Calculated properties

Task: estimate the DD-RSH-CAM result for a Hf-on-Al substitution in α-aluminium trifluoride (space group R-3c, rhombohedral) (remark: this charge state isn't settled).
Answer: minimum Hf–F interatomic distance in charge state +1 1.96 Å, Hf off-site displacement, q = +1 0.00 Å, minimum Hf–F interatomic distance in charge state 0 2.03 Å, Hf off-site displacement, q = 0 0.01 Å, minimum Hf–F interatomic distance in charge state -1 1.92 Å and Hf off-site displacement, q = -1 0.57 Å

Task: estimate the RPBE on rescaled r2SCAN geometries result for F trapped at a vacancy of Si in titanium disilicide (space group Fddd, orthorhombic) (remark: not checked against measurements).
Answer: log₁₀ c_v for 50% F trapping at 100 °C (c_v in vacancies per host atom) -40.1, log₁₀ c_v for 50% F trapping at 400 °C (c_v in vacancies per host atom) -22.4 and log₁₀ c_v for 50% F trapping at 800 °C (c_v in vacancies per host atom) -14.2

Task: estimate the r2SCAN+rVV10 result for an antiparallel MoSe2-on-WSe2 heterobilayer with AbA CbC stacking (registry given bottom first, anions in caps, strained to a shared lattice constant a, symmetric dual-gate FET doping, electronic T = 300 K, frozen ions) (remark: not checked against measurements).
Answer: carrier density in layer 1 from the bottom normalized to the total of 3×10¹³ holes/cm² 0.61, carrier density in layer 2 from the bottom normalized to the total of 3×10¹³ holes/cm² 0.39, carrier density in layer 1 from the bottom normalized to the total of 1×10¹³ holes/cm² 0.64, carrier density in layer 2 from the bottom normalized to the total of 1×10¹³ holes/cm² 0.36, carrier density in layer 1 from the bottom normalized to the total of 0.3×10¹³ holes/cm² 0.66 and carrier density in layer 2 from the bottom normalized to the total of 0.3×10¹³ holes/cm² 0.34

Q: What does r²SCAN give for a Zn atom (bonded to 5 O; 3.49 Å from the defect) at interstitial H (charge -1; as H on metal; nearest metals In at 1.8 Å, Ga at 2.6 Å, Zn at 2.7 Å, Zn at 2.7 Å and In at 2.7 Å) in amorphous mixed oxide of indium, gallium and zinc in the atomic proportions 2:1:1 (remark: such values missed their lab check; a learned potential made the glass; usually not the lowest form at this charge; includes a lasting rearrangement of the glass)?
A: The ⁶⁷Zn NQCC (C_Q) is 21.7 MHz and the electric field gradient asymmetry parameter is 0.86.